Simulation summary

Ca2CdP2 (Cmc21), (130) surface / band alignment (HSE06, as a correction to r2SCAN+rVV10) / band-edge margin for hydrogen production at pH 7 with the HSE06 hybrid functional 2.38 eV / HSE06 driving force for water oxidation at pH 7 -1.63 eV / lower of the HER and OER driving forces at pH 7 for the most stable facet (HSE06) -1.63 eV
ilmenite-type ZnTiO3 (R-3), (10-14) surface, against: water / band alignment (HSE06, as a correction to r2SCAN+rVV10) / band-edge margin for hydrogen production at pH 7 with the HSE06 hybrid functional 0.49 eV / HSE06 driving force for water oxidation at pH 7 3.06 eV / limiting margin by which the HSE06 band edges straddle the water redox potentials at pH 7 0.49 eV
monoclinic Ag₂ZnSiTeS₃ (110) (Cm) / band alignment (HSE06, as a correction to r2SCAN+rVV10) (remark: from the mean of two faces 0.7 eV apart; about 0.6 eV less on a face of like energy) / band-edge margin for hydrogen production at pH 7 with the HSE06 hybrid functional 0.01 eV / lower of the HER and OER driving forces at pH 7 for the most stable facet (HSE06) 0.01 eV
zincblende GaP (110) (F-43m) / band alignment (HSE06, as a correction to r2SCAN+rVV10) / band-edge margin for hydrogen production at pH 7 with the HSE06 hybrid functional 0.53 eV / HSE06 driving force for water oxidation at pH 7 0.48 eV / lower of the HER and OER driving forces at pH 7 for the most stable facet (HSE06) 0.48 eV
monoclinic AgCdGaTe₃ (010) (Cm) / band alignment (HSE06, as a correction to r2SCAN+rVV10) / band-edge margin for hydrogen production at pH 7 with the HSE06 hybrid functional -0.22 eV / HSE06 driving force for water oxidation at pH 7 -0.17 eV / lower of the HER and OER driving forces at pH 7 for the most stable facet (HSE06) -0.22 eV
CdGeO₃ ilmenite (0001) / band alignment (HSE06, as a correction to r2SCAN+rVV10) / band-edge margin for hydrogen production at pH 7 with the HSE06 hybrid functional 1.00 eV / HSE06 driving force for water oxidation at pH 7 1.21 eV / lower of the HER and OER driving forces at pH 7 for the most stable facet (HSE06) 1.00 eV
orthorhombic PtAsSe (100) (Pbcn) / band alignment (HSE06, as a correction to r2SCAN+rVV10) / band-edge margin for hydrogen production at pH 7 with the HSE06 hybrid functional -0.04 eV / HSE06 driving force for water oxidation at pH 7 0.57 eV / lower of the HER and OER driving forces at pH 7 for the most stable facet (HSE06) -0.04 eV
Cu2AlBSe4 (I-4), (101) surface / band alignment (HSE06, as a correction to r2SCAN+rVV10) / band-edge margin for hydrogen production at pH 7 with the HSE06 hybrid functional 0.91 eV / HSE06 driving force for water oxidation at pH 7 0.50 eV / lower of the HER and OER driving forces at pH 7 for the most stable facet (HSE06) 0.50 eV
zincblende ZnTe (110) / band alignment (HSE06, as a correction to r2SCAN+rVV10) / band-edge margin for hydrogen production at pH 7 with the HSE06 hybrid functional 0.87 eV / HSE06 driving force for water oxidation at pH 7 0.33 eV / lower of the HER and OER driving forces at pH 7 for the most stable facet (HSE06) 0.33 eV
cubic ordered Mg₀.₂₅Cd₀.₇₅Te (110) (P-43m), against: water / band alignment (HSE06, as a correction to r2SCAN+rVV10) / band-edge margin for hydrogen production at pH 7 with the HSE06 hybrid functional 0.09 eV / HSE06 driving force for water oxidation at pH 7 0.67 eV / limiting margin by which the HSE06 band edges straddle the water redox potentials at pH 7 0.09 eV
β-GaSe (0001) (P6₃/mmc) / band alignment (HSE06, as a correction to r2SCAN+rVV10) / band-edge margin for hydrogen production at pH 7 with the HSE06 hybrid functional 0.43 eV / HSE06 driving force for water oxidation at pH 7 0.09 eV / lower of the HER and OER driving forces at pH 7 for the most stable facet (HSE06) 0.09 eV
monoclinic CuCdGaS₃ (010) (Cm), atoms: as cut, against: water / band alignment (HSE06, as a correction to r2SCAN+rVV10) / band-edge margin for hydrogen production at pH 7 with the HSE06 hybrid functional 0.47 eV / HSE06 driving force for water oxidation at pH 7 -0.24 eV / limiting margin by which the HSE06 band edges straddle the water redox potentials at pH 7 -0.24 eV
ZB GaAs (110) / band alignment (HSE06, as a correction to r2SCAN+rVV10) / band-edge margin for hydrogen production at pH 7 with the HSE06 hybrid functional 0.19 eV / HSE06 driving force for water oxidation at pH 7 0.03 eV / lower of the HER and OER driving forces at pH 7 for the most stable facet (HSE06) 0.03 eV
tetragonal Ga₄SnSb₂Te (110) (I-42m) / band alignment (HSE06, as a correction to r2SCAN+rVV10) / band-edge margin for hydrogen production at pH 7 with the HSE06 hybrid functional 0.04 eV / HSE06 driving force for water oxidation at pH 7 -0.50 eV / lower of the HER and OER driving forces at pH 7 for the most stable facet (HSE06) -0.50 eV